Simulation summary

- SiH2I2 adsorbed on W(110), with half a layer of O in threefold hollows (2×1), coverage 0.88 per nm², intact: rev-vdW-DF2 (remark: at best metastable, as a reacted form is lower in r2SCAN+rVV10) minimum I-W distance between adsorbate I and surface W 3.11 Å
- EtI adsorbed on bare monoclinic WO3(001), molecular adsorption, coverage 0.92 nm⁻²: r2SCAN+rVV10 minimum I-W distance between adsorbate I and surface W 3.23 Å, largest change in d(I–C) from the free to the adsorbed molecule 0.009 Å, largest change in d(C–H) from the free to the adsorbed molecule -0.006 Å, largest change in d(C–C) from the free to the adsorbed molecule -0.002 Å